an SnS-type monolayer of PbGeS2 (Ge and S above, Pb and S below), uniform polarization reversal at fixed lattice, s is the path length over all atoms by r²SCAN+rVV10 (remark: not checked against measurements) => energy at s = 0.98 Å relative to the initial state 84.5 meV per 4-atom cell, energy at s = 1.11 Å relative to the initial state 27.5 meV per 4-atom cell, energy at s = 1.25 Å relative to the initial state 0.1 meV per 4-atom cell